Simulation summary

Q: What does r²SCAN give for tetragonal AlTiTaO6 in P42nm?
A: The electron effective mass is 1.70 m0.